{"compound": "loss of one H atom from adsorbed SiHI to the surface, forming SiI* and H*, on Si-terminated TaSi2(10-12)", "method": "r²SCAN+rVV10//rev-vdW-DF2", "remark": "not checked against measurements", "ΔE of reaction with adsorbates at infinite separation [eV]": -0.36}
{"compound": "a free-standing (110) film of 2 cation layers cut from rutile (P42/mnm) GeO2", "system": "bare", "method": "r²SCAN+rVV10", "remark": "not checked against measurements", "average Bader charge per cation in cation layer 1 from each surface, both sides averaged [e]": 2.51}
{"compound": "clean W(110) surface", "system": "reaction HfCl4 → HfCl3* + Cl* at a full inhibitor layer of butanoic acid (bound by nPrCOOH → C4H7O* + O* + ½ H2; 4.0 per nm²), less one molecule per cell,, surface cell area 1.48 nm²", "method": "rev-vdW-DF2//r²SCAN+rVV10", "remark": "not checked against measurements; from a constrained structure, not a true saddle; the inhibitors move aside, over an unknown barrier", "ETS relative to the separated reactants [eV]": -2.04, "change in transition-state energy due to the inhibitor (inhibited − uninhibited, most favorable site on each) [eV]": 0.58}
{"compound": "the reaction MoCl2* → MoCl* + Cl* on Mo(321)", "method": "RPBE//rev-vdW-DF2", "remark": "this method puts whole depositions too far uphill", "ΔE of reaction with adsorbates at infinite separation [eV]": -0.48}
{"compound": "wurtzite AlN", "space_group": "P63mc", "system": "interstitial Mo", "method": "r²SCAN with HSE06 band edges", "remark": "a lower state may be missing; a further charge may be stable", "minimum stable charge state [e]": 0.00}
{"compound": "beta-Si3N4", "system": "magnesium replacing silicon (Mg(Si)), charge -2, atom: N with 2 Si at 1.65 Å and 1 Mg at 1.94 Å, 1.9 Å from the defect", "method": "HSE06 ΔSCF on r²SCAN geometries", "remark": "such values missed their lab check", "N 1s core-level shift relative to the same site in the perfect crystal [eV]": -2.70, "N 1s binding energy minus its site-averaged value in the defect-free lattice [eV]": -2.60}
{"compound": "InGaZnO4 with an amorphous structure", "system": "O atom (bonded to 2 In and 2 Zn; 3.12 Å from the defect) at interstitial H (charge +1; as a hydroxyl; nearest metals Ga at 2.3 Å, Zn at 2.4 Å, Zn at 2.6 Å, In at 2.8 Å and In at 2.8 Å)", "method": "LAK on r²SCAN geometries", "remark": "such values missed their lab check; a learned potential made the glass; includes a lasting rearrangement of the glass; the sign means little, as η is near 1", "¹⁷O NMR quadrupolar coupling parameter C_Q [MHz]": 3.21}
{"compound": "amorphous Al2O3 with 7.2 OH per nm²", "system": "reaction Mo(MeCp)(CO)2(NO) → Mo(MeCp)(CO)(NO)* + CO (Mo(MeCp)(CO)2(NO) = dicarbonyl(methylcyclopentadienyl)(nitrosyl)molybdenum) at a full inhibitor layer of acetylacetone (enol) (bound by Hacac + OH* → C5H7O2* + H2O; 3.6 per nm²), 1.11 nm² cell, gas at 10 Pa", "method": "transition-state theory on r²SCAN+rVV10", "remark": "not checked against measurements; a surface atom is drawn up, over an unknown barrier; an unconfirmed saddle; one patch of a glass that a learned potential made; the slab has a lower form; with estimated vibrations", "log10 of the forward prefactor in s⁻¹ at 250 °C, with the adsorbed state as the initial state": 11.3, "log10 of the rate constant from the adsorbed state in s⁻¹ at 250 °C": -12.9}
{"compound": "an O vacancy in a stack of orthorhombic Hf0.5Zr0.5O2 between W(001) electrodes with 6.0 more O per nm²", "system": "1.4 Å from the electrode's outer plane at interface 2, at a site bonded to 1 Hf + 2 W, 7.5×10¹³ per cm²", "method": "r2SCAN meta-GGA", "remark": "one site in one model; the defect moves or rebonds away from this site; includes another atom's leaving its site; not checked against measurements", "E_f at the electrode's EF (O2 molecule reference) [eV]": 3.91, "ΔE_scav for O from this site to an interstitial position in the bulk-like part of the electrode (< 0 favourable) [eV]": 3.81, "energy to move O from this site to the nearer interface (negative if favorable) [eV]": 0.67}
{"compound": "GaN(10-10) with adsorbed NH2 (one per top Ga) and H (one per top N)", "system": "reaction NH2* + H2S → SH* + NH3 (surface group's replacement), 0.99 nm² supercell", "method": "r²SCAN+rVV10", "remark": "the saddle covers only a later part of the step", "qB(reacting Ga, TS) [e]": 1.65, "qB(reacting N, TS) [e]": -1.12, "qB(reacting S, TS) [e]": -0.52, "qB(reacting H, TS) [e]": 0.40}
{"compound": "vanadium–lanthanum neutral-atom pair in isolation", "system": "lowest-energy state found, μ > 0 for La(δ+) polarity", "method": "scalar-relativistic r²SCAN", "dipole moment with the atoms 0.3 Å apart [D]": 1.36, "dipole moment with the atoms 0.35 Å apart [D]": 1.74, "dipole moment with the atoms 0.4 Å apart [D]": -1.87, "dipole moment with the atoms 0.45 Å apart [D]": 0.83, "dipole moment with the atoms 0.5 Å apart [D]": 0.21, "dipole moment with the atoms 0.6 Å apart [D]": -0.08}
{"compound": "gaseous HfO", "system": "name: hafnium monoxide", "method": "CCSD(T)//ωB97X-D3(BJ)", "remark": "not checked against measurements; includes a large, rough spin-orbit shift", "vertical electron affinity [eV]": 0.48, "adiabatic EA [eV]": 0.58, "VDE of the anion [eV]": 0.63}